First-principles data

| formula | system | functional | calculated max. energy gap near E_F [eV] | calculated electronic gap between occupied and empty levels [eV] |
|---|---|---|---|---|
| 2H delafossite copper aluminum dioxide | platinum at the aluminum position, 12.5% Pt | PBEsol | 1.155 | 0.000 |